DFT results

formula & method & remark & result \\
\hline
amorphous Ti$_{0.92}$La$_{0.08}$O$_{1.96}$ & r2SCAN+rVV10 & a learned potential made the glass & vibrational specific heat (harmonic, T = 100 K) 0.228 J/g·K; vibrational specific heat (harmonic, T = 150 K) 0.368 J/g·K; vibrational specific heat (harmonic, T = 200 K) 0.480 J/g·K; vibrational specific heat (harmonic, T = 250 K) 0.565 J/g·K; vibrational specific heat (harmonic, T = 300 K) 0.627 J/g·K; vibrational specific heat (harmonic, T = 400 K) 0.707 J/g·K \\
amorphous Hf62Si38 oxynitride with 11% N & r2SCAN+rVV10 & a learned potential made the glass & vibrational specific heat (harmonic, T = 500 K) 0.406 J/g·K; vibrational specific heat (harmonic, T = 600 K) 0.424 J/g·K \\
Co$_{60}$P$_{20}$Si$_{5}$Zr$_{15}$ glass & r2SCAN & a learned potential made the glass & vibrational specific heat (harmonic, T = 100 K) 0.223 J/g·K; vibrational specific heat (harmonic, T = 150 K) 0.306 J/g·K; vibrational specific heat (harmonic, T = 200 K) 0.352 J/g·K; vibrational specific heat (harmonic, T = 250 K) 0.379 J/g·K; vibrational specific heat (harmonic, T = 300 K) 0.396 J/g·K; vibrational specific heat (harmonic, T = 400 K) 0.414 J/g·K \\
glassy 66.7SiO$_2$·17.3P$_2$O$_5$·16B$_2$O$_3$ & r2SCAN+rVV10 & a learned potential made the glass; the cells have voids & vibrational specific heat (harmonic, T = 500 K) 1.00 J/g·K; vibrational specific heat (harmonic, T = 600 K) 1.08 J/g·K \\
B$_{13}$Fe$_{67}$Zr$_{20}$ glass & r2SCAN & a learned potential made the glass & vibrational specific heat (harmonic, T = 500 K) 0.415 J/g·K; vibrational specific heat (harmonic, T = 600 K) 0.420 J/g·K \\
amorphous Ga$_{28}$Sb$_{27}$Se$_{6}$Te$_{39}$ & r2SCAN+rVV10 & a learned potential made the glass & vibrational specific heat (harmonic, T = 500 K) 0.231 J/g·K; vibrational specific heat (harmonic, T = 600 K) 0.231 J/g·K \\
Co$_{84}$Hf$_{16}$ glass & r2SCAN & a learned potential made the glass; some cells are partly ordered & vibrational specific heat (harmonic, T = 100 K) 0.190 J/g·K; vibrational specific heat (harmonic, T = 150 K) 0.247 J/g·K; vibrational specific heat (harmonic, T = 200 K) 0.275 J/g·K; vibrational specific heat (harmonic, T = 250 K) 0.289 J/g·K; vibrational specific heat (harmonic, T = 300 K) 0.298 J/g·K; vibrational specific heat (harmonic, T = 400 K) 0.307 J/g·K \\
amorphous Si61Al24Ca15 oxynitride with 16% N & r2SCAN+rVV10 & a learned potential made the glass & vibrational specific heat (harmonic, T = 500 K) 0.953 J/g·K; vibrational specific heat (harmonic, T = 600 K) 1.01 J/g·K \\
B$_{5}$Co$_{71}$Mo$_{6}$P$_{18}$ glass & r2SCAN & a learned potential made the glass & vibrational specific heat (harmonic, T = 100 K) 0.227 J/g·K; vibrational specific heat (harmonic, T = 150 K) 0.315 J/g·K; vibrational specific heat (harmonic, T = 200 K) 0.365 J/g·K; vibrational specific heat (harmonic, T = 250 K) 0.394 J/g·K; vibrational specific heat (harmonic, T = 300 K) 0.413 J/g·K; vibrational specific heat (harmonic, T = 400 K) 0.434 J/g·K \\
amorphous In73Al13Sn8Ga6 oxide & r2SCAN+rVV10 & a learned potential made the glass & vibrational specific heat (harmonic, T = 500 K) 0.453 J/g·K; vibrational specific heat (harmonic, T = 600 K) 0.467 J/g·K \\
B$_{15}$Co$_{28}$Fe$_{45}$Zr$_{12}$ glass & r2SCAN & a learned potential made the glass & vibrational specific heat (harmonic, T = 100 K) 0.229 J/g·K; vibrational specific heat (harmonic, T = 150 K) 0.313 J/g·K; vibrational specific heat (harmonic, T = 200 K) 0.361 J/g·K; vibrational specific heat (harmonic, T = 250 K) 0.389 J/g·K; vibrational specific heat (harmonic, T = 300 K) 0.408 J/g·K; vibrational specific heat (harmonic, T = 400 K) 0.429 J/g·K \\
Ni$_{0.8}$Si$_{0.2}$ glass & r2SCAN & a learned potential made the glass; some cells are partly ordered & vibrational specific heat (harmonic, T = 500 K) 0.456 J/g·K; vibrational specific heat (harmonic, T = 600 K) 0.462 J/g·K \\
amorphous Ta$_{0.6}$Si$_{0.4}$O$_{2.3}$ & r2SCAN+rVV10 & a learned potential made the glass & vibrational specific heat (harmonic, T = 500 K) 0.442 J/g·K; vibrational specific heat (harmonic, T = 600 K) 0.463 J/g·K \\
amorphous SiCaO$_{x}$N$_{y}$ (Si:Ca = 62:38, O:N = 82:18) & r2SCAN+rVV10 & a learned potential made the glass & vibrational specific heat (harmonic, T = 500 K) 0.912 J/g·K; vibrational specific heat (harmonic, T = 600 K) 0.962 J/g·K \\
amorphous Zn$_{0.66}$Ga$_{0.17}$Ge$_{0.17}$O$_{1.255}$ & r2SCAN+rVV10 & a learned potential made the glass & vibrational specific heat (harmonic, T = 100 K) 0.230 J/g·K; vibrational specific heat (harmonic, T = 150 K) 0.327 J/g·K; vibrational specific heat (harmonic, T = 200 K) 0.401 J/g·K; vibrational specific heat (harmonic, T = 250 K) 0.456 J/g·K; vibrational specific heat (harmonic, T = 300 K) 0.496 J/g·K; vibrational specific heat (harmonic, T = 400 K) 0.548 J/g·K \\
amorphous SiAlHfO$_{x}$N$_{y}$ (Si:Al:Hf = 50:32:18, O:N = 50:50) & r2SCAN+rVV10 & a learned potential made the glass & vibrational specific heat (harmonic, T = 100 K) 0.158 J/g·K; vibrational specific heat (harmonic, T = 150 K) 0.263 J/g·K; vibrational specific heat (harmonic, T = 200 K) 0.356 J/g·K; vibrational specific heat (harmonic, T = 250 K) 0.435 J/g·K; vibrational specific heat (harmonic, T = 300 K) 0.499 J/g·K; vibrational specific heat (harmonic, T = 400 K) 0.592 J/g·K \\
amorphous In$_{0.39}$Sn$_{0.39}$Zn$_{0.22}$O$_{1.585}$ & r2SCAN+rVV10 & a learned potential made the glass & vibrational specific heat (harmonic, T = 500 K) 0.446 J/g·K; vibrational specific heat (harmonic, T = 600 K) 0.459 J/g·K \\
amorphous Fe73B14Si13 & r2SCAN & a learned potential made the glass & vibrational specific heat (harmonic, T = 500 K) 0.512 J/g·K; vibrational specific heat (harmonic, T = 600 K) 0.521 J/g·K \\
amorphous In$_{0.75}$Sn$_{0.15}$Ga$_{0.1}$O$_{1.575}$ & r2SCAN+rVV10 & a learned potential made the glass & vibrational specific heat (harmonic, T = 500 K) 0.428 J/g·K; vibrational specific heat (harmonic, T = 600 K) 0.440 J/g·K \\
amorphous As$_{23}$Ge$_{5}$Se$_{72}$ & r2SCAN+rVV10 & a learned potential made the glass & vibrational specific heat (harmonic, T = 100 K) 0.225 J/g·K; vibrational specific heat (harmonic, T = 150 K) 0.267 J/g·K; vibrational specific heat (harmonic, T = 200 K) 0.287 J/g·K; vibrational specific heat (harmonic, T = 250 K) 0.298 J/g·K; vibrational specific heat (harmonic, T = 300 K) 0.305 J/g·K; vibrational specific heat (harmonic, T = 400 K) 0.312 J/g·K \\
amorphous Al$_{0.55}$B$_{0.45}$O$_{1.5}$ & r2SCAN+rVV10 & a learned potential made the glass & vibrational specific heat (harmonic, T = 500 K) 1.10 J/g·K; vibrational specific heat (harmonic, T = 600 K) 1.18 J/g·K \\
amorphous Al$_{0.75}$Hf$_{0.25}$O$_{1.625}$ & r2SCAN+rVV10 & a learned potential made the glass & vibrational specific heat (harmonic, T = 500 K) 0.611 J/g·K; vibrational specific heat (harmonic, T = 600 K) 0.641 J/g·K \\
amorphous Si$_{0.74}$B$_{0.21}$Zr$_{0.05}$O$_{1.895}$ & r2SCAN+rVV10 & a learned potential made the glass; the cells have voids & vibrational specific heat (harmonic, T = 100 K) 0.267 J/g·K; vibrational specific heat (harmonic, T = 150 K) 0.411 J/g·K; vibrational specific heat (harmonic, T = 200 K) 0.533 J/g·K; vibrational specific heat (harmonic, T = 250 K) 0.637 J/g·K; vibrational specific heat (harmonic, T = 300 K) 0.726 J/g·K; vibrational specific heat (harmonic, T = 400 K) 0.864 J/g·K \\
amorphous Ge$_{23}$Se$_{47}$Te$_{30}$ & r2SCAN+rVV10 & a learned potential made the glass & vibrational specific heat (harmonic, T = 100 K) 0.195 J/g·K; vibrational specific heat (harmonic, T = 150 K) 0.229 J/g·K; vibrational specific heat (harmonic, T = 200 K) 0.245 J/g·K; vibrational specific heat (harmonic, T = 250 K) 0.253 J/g·K; vibrational specific heat (harmonic, T = 300 K) 0.258 J/g·K; vibrational specific heat (harmonic, T = 400 K) 0.264 J/g·K \\